Simulation summary

[CCSD(T) with measured sublimation enthalpies] balanced reaction IrF₆(g) + 3 CH₃CH₂I(g) ⟶ Ir(s) + 3 HI(g) + 6 HF(g) + 3 C₂H₂(g): enthalpy of reaction at 298 K = 0.42 eV
[r²SCAN] a regular Si-N bond near the interface of Si3N4 on the polar faces of GaN, 1.1 Å into the amorphous Si3N4 from interface 2, the N face, (000-1), of GaN against Si3N4, total charge 0, reaction: Si-N + H2 → Si-H + H-N (remark: one path at one site in one model; the bonds that change differ from those named; not checked against measurements): initial-state energy, E_IS, with the lone neutral site and H₂ in the gas phase as the energy zero = 0.13 eV, apparent activation energy relative to the separated neutral site and gas-phase H₂ = 2.52 eV, energy of the reaction-path end point relative to the neutral site and H₂ at infinite separation = 0.28 eV
[r2SCAN+rVV10] non-crystalline Si₃N₄ with 4.3 surface NH₂ and 4.3 surface NH per square nanometer, reaction N-H* + MoO2Br2 → N-MoO2Br* + HBr at a full inhibitor layer of acetic acid (bound by AcOH + NH2* → C2H3O2* + NH3; 4.3 per nm²), 1.16 nm² supercell (remark: one patch of a glass that a learned potential made; the slab has a lower form): Bader charge of the reacting N atom at the transition state = -1.94 e, Bader charge of the reacting H atom at the transition state = 0.33 e, Bader charge of the reacting Mo atom at the transition state = 2.44 e, Bader charge of the reacting Br atom at the transition state = -0.40 e
[rev-vdW-DF2] bond-breaking step that turns adsorbed Al(C₂H₅)₂F into adsorbed Al(C₂H₅)₂ plus fluorine adatom on Al/Ir-terminated IrAl(110) (remark: this method puts whole depositions too far uphill): reaction energy with each species adsorbed separately = 0.96 eV
[LDA on r2SCAN+rVV10 geometries] free-standing (111)-cut slab of CaF₂-type CeO₂ (Fm-3m) containing 5 cation planes, adsorbate density 3 H₂O/51 Å² on each face (remark: the same calculation in r2SCAN+rVV10 missed its lab check): surface energy σ (mean of both faces, relative to the crystal and free H2O at 0 K) = 0.08 J m⁻², energy of adsorption on the initially bare film, per H₂O (negative when energetically favoured) = -1.000 eV
[HSE06] low quartz (silica), vacancy-H pair (V_O–Hᵢ), charge 0, spin 1/2, about C1 symmetry, nucleus: Si with 3 O at 1.62 to 1.64 Å, with the most spin (remark: this charge is never the stable one; the isotropic part lacks core polarization): smallest-magnitude principal value of the ²⁹Si hyperfine tensor = -1109 MHz, intermediate-magnitude principal value of the ²⁹Si hyperfine tensor = -1110 MHz, ²⁹Si principal hyperfine coupling constant of largest magnitude = -1287 MHz
[transition-state theory on r2SCAN+rVV10] F-terminated wurtzite ZnO(10-10) with 11.9 F/nm², ligand transfer F* + GaCl3 → Cl* + GaFCl2, which hands Cl to a top Zn atom (originally bonded to 4 F and 1 O), 1.34 nm² surface cell (remark: this method missed its lab check on barriers; a higher saddle may lie on the way; a lower path may exist; a surface atom is also pulled from its site; the barrier may be largely the molecule's release from another site; the products lie above the transition state; the surface is metastable, as it has a lower form): log10 of the first-order rate constant in s⁻¹ for reaction of the adsorbed reactant at 150 °C = 3.4, log10 of the first-order rate constant in s⁻¹ for reaction of the adsorbed reactant at 250 °C = 5.4, log10 of the first-order rate constant in s⁻¹ for reaction of the adsorbed reactant at 350 °C = 6.7
[r²SCAN] monoclinic ordered Hf₀.₅Zr₀.₅O₂ (Pc, #7), F-H pair (F_O–Hᵢ), polar orthorhombic phase, Hf and Zr in alternate (001) planes, charge 0, at a 3-fold site of O, C1 symmetry, atom: the defect's H, with 1 Hf, 1 F, 1 Zr and 4 O as neighbours: largest eigenvalue of the on-site force-constant matrix (all other atoms held fixed) = 8.87 eV/Å², middle eigenvalue of the on-site force-constant matrix with all other atoms held fixed = 5.26 eV/Å², on-site IFC (softest axis, other atoms fixed) = 3.84 eV/Å², decrease in harmonic zero-point energy on replacing hydrogen with deuterium = 67 meV
[r²SCAN] In-Ga-Zn oxide (amorphous, 3:1:1 metal atomic ratio), 12 non-hydroxyl O atoms (those within 4 Å of the defect) at interstitial H (charge -1; as a hydroxyl; nearest metals In at 2.4 Å, In at 2.5 Å, In at 2.9 Å, Ga at 2.9 Å and Ga at 3.3 Å) (remark: not checked against measurements; a learned potential made the glass; metals trap two of the electrons, and in HSE06 such forms are almost never as stable as charge +1; without the cell's charged background, about 0.2 eV higher per unit of positive charge): site-averaged initial-state O 1s CLBE shift relative to the same sites without the defect = -0.07 eV
[r²SCAN] zinc blende Si₀.₅Ge₀.₅, vacancy-O pair (V_Ge–Oᵢ), an ordered alloy, charge 0, atom: O with 2 Si at 1.69 Å, part of the defect: ground-state partial charge on oxygen from Bader analysis = -1.67 e
[LDA] few-layer MoSe₂ (N = 5, stacking order AbA BcB AbA BcB AbA), anion positions in capital letters, lowest atomic plane first (remark: not checked against measurements): lattice const. (fixed to the 1L value) = 3.244 angstrom, electrostatic potential jump from the vacuum below to the vacuum above = 0.0 mV, out-of-plane dipole moment per unit area P_2D (positive upward) = 0.000 pC/m
[ωB97M-V//ωB97X-D3(BJ)] gaseous CoF, name: cobalt monofluoride (remark: not checked against measurements; spin-contaminated): E(neutral) − E(anion) at the anion's equilibrium geometry = 1.50 eV